First-principles data

Q: What does evGW0@r2SCAN give for γ-InSe (R3m)?
A: The theoretical smallest direct gap is 1.379 eV.
In the lab, InSe (R3m) shows a smallest direct gap of 1.35 eV (rhombohedral).